DFT results

Within ωB97X-D3(BJ), gaseous WH2Cl4⁺ (doublet, rearranged, cation of: tetrachlorodihydridotungsten) is found to have a lowest Hirshfeld spin population among the chlorine atoms of 0.04 and a max. Hirshfeld spin on any one Cl atom of 0.10.
Within r²SCAN, an O atom (bonded to 2 In and 1 Ga; 2.98 Å from the defect) at an O vacancy holding one H (charge -1; as H on metal; the missing O was bonded to 1 In, 1 Ga and 1 Zn; nearest metals In at 1.5 Å, Ga at 1.6 Å, Ga at 2.6 Å, Ga at 3.5 Å and Ga at 3.6 Å) in glassy InGaZnO4 (remark: not checked against measurements; a learned potential made the glass; the structure isn't a minimum in HSE06; metals trap two of the electrons, and in HSE06 such forms are almost never as stable as charge +1; without the cell's charged background, about 0.2 eV higher per unit of positive charge; with the core hole its sign may differ) is found to have an O 1s binding energy shift without final-state effects, relative to the O average in the defect-free film of 0.01 eV and a change in the atom's initial-state O 1s binding energy on introducing the defect of 0.07 eV.